Relaxed structures from a DFT study of interstitial H near the interface of SiO2 on the polar faces of Al0.25Ga0.75N

They can include metastable forms and reference structures, such as a clean host or a free molecule. Learned potentials proposed many of the starting structures, and made any amorphous part.

A periodic cell (Al40Ga118H13N150O146Si66, net moment 1 μB), relaxed in HSE06:
533
Lattice="11.0371 11.4701 0 -11.9201 11.4701 0 0.8757 -0.6175 24.9292" pbc="T T T"
N -2.983 7.162 0.46
N 2.305 8.826 0.48
N -3.422 18.639 0.496
N 1.85 20.299 0.456
N 4.617 11.044 0.602
N -6.864 11.051 0.595
N -2.076 4.152 0.689
N 3.296 5.705 0.727
N 0.167 6.44 0.712
N -6.065 7.919 0.688
N 5.428 7.915 0.702
N -2.528 15.61 0.695
N 2.841 17.175 0.726
N -0.289 17.902 0.709
N -3.702 10.305 0.846
N 7.778 10.298 0.846
N -5.682 16.349 0.755
N 5.794 16.357 0.761
N -1.171 21.022 0.849
N -1.115 1.132 0.937
N 1.03 3.385 0.855
N -0.729 9.552 0.85
N -10.049 11.873 0.878
N 1.436 11.876 0.881
N -1.557 12.586 0.941
N -4.705 13.359 0.881
N 6.776 13.363 0.879
N 0.579 14.848 0.859
N -7.793 14.154 0.967
N 3.677 14.154 0.976
Ga -3.452 5.404 1.243
Ga -1.191 7.701 1.224
Ga -7.394 9.288 1.215
Ga 4.097 9.281 1.233
Ga -1.632 19.171 1.235
Ga -0.326 4.693 1.339
Ga 1.923 7.02 1.282
Ga -4.262 8.493 1.287
Ga 7.219 8.494 1.315
Al -10.436 10.055 1.285
Al 1.044 10.057 1.287
Ga 6.349 11.54 1.347
Ga -8.185 12.307 1.317
Ga 3.294 12.303 1.325
Ga -0.778 16.155 1.34
Ga -3.896 16.866 1.254
Ga 1.468 18.492 1.266
Ga 2.783 3.964 1.43
Al 5.018 6.158 1.385
Al -2.002 10.839 1.441
Al 9.479 10.847 1.427
Ga -5.135 11.538 1.352
Ga -2.918 13.846 1.413
Ga 8.56 13.859 1.404
Ga 2.328 15.433 1.431
Al 4.565 17.633 1.376
Al 0.584 1.647 1.461
Al 0.141 13.109 1.467
Ga -6.018 14.627 1.511
Ga 5.456 14.628 1.5
N -3.461 5.441 3.233
N -1.22 7.709 3.207
N -4.336 8.471 3.242
N -7.391 9.218 3.216
N 4.092 9.211 3.226
N 1.083 9.97 3.206
N -3.903 16.905 3.243
N -1.664 19.179 3.212
N 0.643 21.446 3.203
N 0.613 1.638 3.324
N -0.323 4.683 3.283
N 4.993 6.205 3.283
N 1.96 7.002 3.264
N 7.143 8.47 3.258
N -2.051 10.779 3.315
N 9.427 10.786 3.302
N -5.163 11.546 3.303
N 6.313 11.544 3.295
N -8.21 12.317 3.292
N 3.264 12.307 3.294
N 0.166 13.098 3.331
N 8.513 13.868 3.345
N -0.773 16.147 3.286
N 4.541 17.679 3.273
N 1.509 18.474 3.251
N 2.794 3.989 3.362
N -2.964 13.86 3.356
N -6.027 14.664 3.422
N 5.445 14.663 3.411
N 2.341 15.457 3.363
Al -6.075 7.979 3.848
Ga -1.159 20.96 3.85
Ga 1.019 3.432 3.94
Ga -2.105 4.201 3.908
Al 3.25 5.737 3.913
Ga 0.15 6.473 3.868
Ga -2.984 7.213 3.878
Al 5.406 7.973 3.87
Al 2.367 8.751 3.884
Ga -0.712 9.487 3.863
Ga -3.838 10.26 3.906
Ga 7.64 10.261 3.902
Ga -6.924 11.01 3.912
Ga 4.556 11.004 3.917
Ga -9.987 11.79 3.874
Ga 1.487 11.779 3.885
Ga -1.617 12.579 3.931
Ga 9.864 12.586 3.911
Ga 3.655 14.111 3.936
Ga 0.564 14.893 3.944
Ga -2.55 15.666 3.926
Al -5.618 16.434 3.928
Al 5.856 16.434 3.903
Al 2.795 17.209 3.899
Ga -0.298 17.938 3.866
Ga -3.426 18.676 3.889
Al 1.922 20.218 3.872
Ga -4.729 13.331 3.972
Ga 6.747 13.329 3.952
Ga -7.816 14.119 3.951
N 3.212 5.743 5.811
N 0.163 6.442 5.844
N -2.985 7.235 5.831
N -6.093 8.018 5.759
N 5.386 8.01 5.778
N 2.376 8.733 5.807
N -0.73 9.495 5.819
N -10.009 11.804 5.825
N 1.46 11.784 5.834
N 9.85 12.576 5.846
N -5.624 16.43 5.822
N 5.847 16.428 5.796
N 2.754 17.214 5.8
N -0.287 17.905 5.839
N -3.429 18.697 5.837
N 1.932 20.198 5.799
N -1.177 20.969 5.799
N 0.977 3.44 5.869
N -2.065 4.203 5.854
N -3.883 10.297 5.866
N 7.59 10.295 5.855
N -6.909 10.999 5.879
N 4.567 10.99 5.877
N -1.633 12.564 5.868
N -4.758 13.297 5.908
N 6.717 13.292 5.884
N -7.835 14.115 5.892
N 3.633 14.1 5.872
N 0.518 14.896 5.874
N -2.511 15.667 5.873
Al -0.322 4.684 6.427
Al 1.914 6.977 6.408
Ga -1.206 7.722 6.441
Al -7.367 9.243 6.43
Ga -2.077 10.764 6.442
Ga 9.394 10.774 6.413
Ga 8.504 13.854 6.428
Ga 2.304 15.412 6.438
Al -0.77 16.151 6.446
Al 1.45 18.441 6.404
Ga -1.652 19.193 6.434
Ga 0.582 21.489 6.429
Ga 0.584 1.626 6.45
Ga 2.756 3.958 6.472
Ga -3.435 5.448 6.476
Ga 4.983 6.234 6.516
Ga -4.336 8.496 6.471
Ga 7.146 8.492 6.482
Al 4.113 9.237 6.454
Ga 1.03 10.006 6.476
Al -5.183 11.545 6.476
Al 6.289 11.54 6.467
Ga -8.243 12.307 6.47
Ga 3.226 12.29 6.469
Ga 0.142 13.075 6.469
Ga -2.968 13.851 6.462
Ga -6.051 14.647 6.495
Ga 5.415 14.635 6.456
Ga -3.872 16.918 6.517
Ga 4.532 17.708 6.468
N -0.335 4.654 8.309
N 1.918 6.962 8.296
N -7.341 9.218 8.344
N 9.385 10.768 8.344
N 8.484 13.843 8.347
N -0.779 16.122 8.329
N 1.441 18.428 8.307
N 0.602 1.594 8.399
N 2.773 3.921 8.413
N -3.499 5.419 8.424
N -1.247 7.725 8.4
N -4.384 8.466 8.435
N 7.106 8.467 8.44
N 4.142 9.21 8.36
N -2.08 10.74 8.387
N -5.198 11.56 8.371
N 6.273 11.563 8.357
N -8.28 12.35 8.432
N 3.185 12.329 8.418
N 0.164 13.03 8.413
N -2.979 13.831 8.384
N 5.368 14.667 8.404
N 2.323 15.372 8.37
N -1.691 19.214 8.376
N 0.575 21.551 8.403
N 5.026 6.23 8.502
N 1.015 10.056 8.469
N -6.091 14.682 8.451
N -3.923 16.893 8.468
N 4.566 17.705 8.453
Ga 0.139 6.443 8.872
Ga 9.819 12.566 8.935
Al 3.621 14.118 8.918
Ga -0.368 17.918 8.923
Ga 1.905 20.219 8.889
Ga 0.992 3.406 9.035
Ga -2.109 4.153 8.96
Ga 2.371 8.719 8.984
Ga -0.773 9.485 9.05
Ga -3.867 10.265 8.992
Ga 7.608 10.27 8.974
Ga -6.95 11.018 9.009
Ga 4.518 11.015 9.024
Al -10.016 11.844 8.968
Al 1.475 11.828 9.033
Ga -1.648 12.546 8.978
Ga -4.754 13.36 9.03
Ga 6.713 13.36 8.991
Al -7.838 14.149 8.956
Ga 0.547 14.848 9.023
Ga -2.544 15.618 9.02
Ga 2.781 17.141 8.994
Ga -1.225 20.986 8.998
Ga 3.23 5.703 9.089
Ga -3.031 7.202 9.052
Al -6.095 7.989 9.116
Al 5.398 7.994 9.147
Al -5.639 16.407 9.149
Al 5.812 16.392 9.063
Ga -3.451 18.689 9.095
N 0.242 6.473 10.775
N 9.804 12.592 10.835
N -7.874 14.164 10.808
N 3.574 14.157 10.753
N -0.335 17.948 10.846
N 1.86 20.175 10.848
N -2.109 4.103 10.872
N 2.366 8.714 10.919
N -3.84 10.266 10.903
N 7.645 10.285 10.886
N -10.012 11.857 10.914
N -1.656 12.533 10.884
N 6.751 13.375 10.95
N -2.525 15.55 10.931
N 0.916 3.358 11.013
N 3.191 5.722 11.032
N -3.029 7.182 11.012
N -6.996 10.988 11.003
N 4.503 11.004 10.986
N 1.485 11.832 10.99
N -4.707 13.35 10.975
N 0.502 14.769 10.965
N 5.779 16.36 10.987
N 2.693 17.189 10.966
N -3.423 18.69 11.035
N -1.204 21.029 10.984
N -6.165 8.05 11.091
N 5.35 8.064 11.109
N -0.762 9.447 11.15
N -5.634 16.374 11.108
Al 1.379 18.426 11.16
Ga 0.589 21.517 11.305
Ga 1.069 10.007 11.36
Ga -8.205 12.41 11.368
Al 0.49 1.564 11.496
Ga -0.39 4.722 11.457
Ga -1.206 7.554 11.546
Ga 9.368 10.838 11.495
Ga -5.18 11.559 11.535
Ga 6.3 11.563 11.499
Ga 3.324 12.425 11.533
Al 0.065 13.005 11.55
Al -2.94 13.81 11.541
Al 8.516 13.842 11.506
Ga 5.3 14.52 11.508
Ga -0.766 16.131 11.521
Ga -3.44 5.346 11.585
Al 1.887 6.978 11.588
Ga -2.117 10.793 11.575
Ga -6.127 14.534 11.628
Ga 2.259 15.347 11.623
Ga 2.724 3.914 11.666
Ga -4.311 8.523 11.66
Ga 7.191 8.532 11.675
Al -7.552 9.282 11.691
Al 3.986 9.315 11.736
Ga -3.798 16.857 11.674
Ga 4.474 17.656 11.691
Ga -1.643 19.192 11.715
Ga 4.952 6.222 11.795
O -0.816 6.103 12.739
O 4.43 13.268 12.997
O 0.245 0.984 13.109
H 1.648 7.105 13.132
O -6.752 13.559 13.128
H 2.337 15.254 13.146
H 2.713 3.696 13.182
O -8.466 9.432 13.22
O -0.226 12.5 13.187
O -2.668 13.603 13.238
O 8.845 13.613 13.183
H -1.388 19.353 13.222
O -3.316 4.832 13.297
O 3.275 9.603 13.349
O -5.016 11.272 13.29
O 6.512 11.422 13.268
O -0.579 16.613 13.254
O -3.847 8.877 13.403
O 7.556 8.956 13.426
O -3.255 16.745 13.392
O 4.49 17.445 13.49
O 5.029 6.243 13.623
O 9.12 11.061 13.627
O -2.383 11.046 13.667
Si -1.649 12.587 13.943
Si 9.86 12.578 13.86
Si -3.938 10.354 14.027
Si 7.543 10.451 13.998
Si -1.868 16.72 14.203
Si 4.511 13.297 14.639
Si -2.529 5.018 14.658
Si -6.64 13.736 14.742
Si -8.271 9.121 14.816
O -1.137 4.177 14.886
O -2.235 6.588 14.92
Si 3.342 9.089 14.898
O -5.548 14.945 14.945
Si 3.817 17.626 14.931
Si 4.219 6.299 15.014
O 3.152 7.508 15.014
O 5.805 14.193 15.024
O 3.014 19.02 14.992
O 3.227 5.027 15.124
O -6.962 9.969 15.158
O 3.12 13.905 15.178
O -1.783 15.489 15.245
O 2.679 16.494 15.197
O -1.829 18.043 15.175
O -8.135 14.003 15.332
O -0.861 1.563 15.366
O 4.86 9.342 15.385
O 4.691 11.89 15.372
O -1.355 12.942 15.487
O 1.207 3.259 15.583
O -4.403 10.445 15.577
O 7.117 10.621 15.556
O -6.126 12.459 15.574
O 0.669 14.697 15.716
Si -0.383 3.066 15.806
Si 2.759 3.676 15.838
O -3.534 4.569 15.837
O -9.52 9.459 15.809
Si 2.232 15.079 15.84
Si -5.933 10.908 15.949
H -0.116 7.356 16.004
O 2.262 9.704 15.969
Si 5.541 10.661 15.985
Si -0.892 14.422 16.032
O -4.106 17.063 16.003
O -6.093 6.168 16.114
Si -1.558 7.243 16.224
Si -4.748 15.556 16.212
Si 6.597 14.799 16.284
Si -2.924 18.178 16.338
O 5.168 6.464 16.356
O -2.232 8.711 16.453
O 8.707 8.312 16.584
O -0.919 21.142 16.713
O -3.724 14.477 16.84
O -0.126 10.16 16.854
O 7.61 13.79 17.04
Si 0.623 20.833 17.166
O -0.865 3.151 17.349
Si 1.345 9.611 17.307
O 2.895 3.916 17.411
Si 9.56 9.414 17.437
Si -1.604 9.824 17.435
O 2.549 15.177 17.403
O 5.554 15.4 17.355
O -5.867 15.73 17.372
O -1.817 6.309 17.523
O -6.294 10.642 17.485
O 5.31 10.641 17.561
O -1.27 14.523 17.615
Si 5.339 17.003 17.554
Si 5.686 5.786 17.75
O 8.711 10.763 17.79
O -2.613 11.047 17.754
O -2.368 17.722 17.789
O 0.702 19.389 17.947
O 1.282 8.117 18.009
Si -2.271 2.82 18.096
O -4.377 6.177 18.25
O -9.891 10.512 18.209
Si -2.803 14.51 18.179
O 1.861 10.641 18.457
O 4.066 17.125 18.535
O 6.997 6.377 18.56
Si -2.844 5.799 18.659
Si 2.827 16.089 18.689
O -2.717 4.188 18.845
Si 3.193 4.684 18.779
O 4.455 5.703 18.778
O -1.324 9.159 18.883
O -1.933 20.365 18.917
Si -6.331 11.025 19.043
O 1.537 17.016 18.972
Si -3.409 17.353 18.975
O 1.95 5.673 19.094
Si 5.203 11.104 19.094
Si -3.263 11.646 19.141
O 8.893 13.052 19.123
O -3.032 13.227 19.107
O -3.259 15.749 19.124
Si 8.257 11.559 19.158
O -7.204 12.39 19.22
O 4.235 12.404 19.228
Si 1.047 18.519 19.294
Si 1.535 7.216 19.364
O -4.8 11.326 19.4
O 6.686 11.622 19.436
Si -10.091 11.11 19.711
O 3.518 3.457 19.773
O 3.206 14.989 19.797
O 2.248 1.192 19.865
O -6.894 9.723 19.855
O 4.71 9.778 19.928
Si 1.533 11.21 19.943
O -2.414 6.524 20.049
O 2.251 19.302 20.032
O 2.723 7.988 20.14
O 11.335 10.89 20.135
O 1.835 12.789 20.071
Si -8.208 13.355 20.072
Si 3.337 13.423 20.133
Si 10.14 9.82 20.246
O 0.211 7.021 20.3
Si -1.286 9.948 20.296
O -2.92 18.064 20.335
O -0.225 18.267 20.296
O 8.833 10.729 20.428
O 0.035 10.857 20.397
O -2.506 10.979 20.403
Si -8.115 9.12 20.738
Si 3.489 9.223 20.849
O -9.21 10.306 20.797
Si -1.249 7.157 20.98
O 2.491 10.483 21.016
Si -1.589 18.587 21.098
O -1.42 8.732 21.325
O -1.586 20.18 21.382
O -7.577 13.407 21.554
O 4.041 13.476 21.576
O -6.13 11.235 22.111
O 5.388 11.245 22.146
O -7.811 8.673 22.277
O 3.767 8.709 22.375
O -1.437 6.446 22.46
Si -6.677 12.641 22.628
O -1.748 17.908 22.599
Si 4.855 12.654 22.666
O 5.38 4.201 23.232
O 1.625 7.305 23.247
O -5.321 8.631 23.174
O 6.238 8.622 23.188
O 4.924 15.665 23.249
O 0 4.321 23.298
O 2.784 4.692 23.349
O -0.422 15.711 23.309
O 2.321 16.16 23.349
O 1.137 18.766 23.252
O -1.256 1.945 23.374
O -2.685 4.136 23.405
O -4.092 6.249 23.387
O -5.484 13.406 23.418
O -1.718 13.367 23.399
O -3.128 15.556 23.388
O -4.479 17.723 23.412
O 1.551 0.875 23.521
O 8.805 8.328 23.538
Ga -5.46 10.369 23.534
O 1.11 12.331 23.521
O 6.037 13.416 23.473
O 4.712 6.606 23.561
Si -2.525 6.722 23.632
O -2.736 8.312 23.567
Si 2.741 8.381 23.602
O -1.141 10.333 23.636
Ga 6.032 10.35 23.557
O -3.715 10.891 23.585
O 7.772 10.902 23.603
O 4.232 18.076 23.552
Si 2.264 19.845 23.563
Ga 1.233 5.573 23.687
O 2.006 9.845 23.72
O -9.477 9.854 23.686
O 10.345 10.363 23.655
Ga -4.886 15.18 23.738
Ga 6.59 15.209 23.75
Ga 0.756 17.025 23.682
Si -2.924 18.213 23.679
Si -1.257 3.483 23.803
Si -5.333 7.228 23.842
O -7.794 12.113 23.757
O 3.691 12.128 23.75
Si -1.706 14.911 23.807
Ga -0.199 0.608 23.885
Si 4.23 5.073 23.855
Si 6.186 7.22 23.856
Ga -0.635 12.045 23.889
Si 3.766 16.54 23.853
Si -2.613 9.837 24.005
Si 8.877 9.846 24.008
Si -9.206 11.404 24.049
Si 2.285 11.405 24.048
H 1.937 2.744 24.762
H 0.092 9.043 24.762
H -3.869 12.715 24.787
H 7.599 12.722 24.785
H 1.48 14.208 24.765
H -0.346 20.503 24.759
H -6.812 13.575 24.885
H 4.648 13.579 24.895
